First-principles data

Within DFT-LDA, orthorhombic Ag3Ba2SrAsSb2 in Amm2 (remark: doubtful: it includes the strain energy of another functional's geometry) is found to have a heat of formation of -0.7 eV/atom.

trigonal LaOsSbO6 in P312 was studied in DFT-LDA (remark: doubtful: it includes the strain energy of another functional's geometry), where its heat of formation equals -2.2 eV/atom.

tetragonal Cr3RuAl4 in P4/mmm was studied in r2SCAN meta-GGA, where its heat of formation equals -0.3 eV/atom.

Li2Ga3AlIn2 in Immm was studied in SevenNet-l3i5 (machine-learned potential), where its heat of formation equals -0.1 eV/atom.

tetragonal CoNiP in P4/nmm was studied in TM, where its heat of formation equals -0.6 eV/atom.

Within DFT (PBEsol), orthorhombic Mg2ZrTaN4 in Imma (Imma ordering, 46% unlike pairs) is found to have a heat of formation of -1.4 eV/atom.

Within HSE06 hybrid DFT, trigonal Sr3Fe2SnSe9 in P-3m1 (remark: doubtful: it includes the strain energy of another functional's geometry) is found to have a heat of formation of -0.7 eV/atom.

Within MS2, hexagonal ZnGa2GeO6 in P-6m2 (remark: doubtful: it includes the strain energy of another functional's geometry) is found to have a heat of formation of -1.6 eV/atom.

Within HSE06 hybrid DFT, Cd3LaZr2 in P4/mmm (remark: doubtful: it includes the strain energy of another functional's geometry) is found to have a heat of formation of -0.1 eV/atom.

Within DFT (PBEsol), rhombohedral Pd2Ag3 in R-3m is found to have a heat of formation of 0.0 eV/atom.

Within r2SCAN meta-GGA, Ti3Pd2NiGa2Al in Amm2 is found to have a heat of formation of -0.6 eV/atom.

GeSn3S7Se in R3m was studied in MACE-MPA-0 (machine-learned potential), where its heat of formation equals -0.3 eV/atom.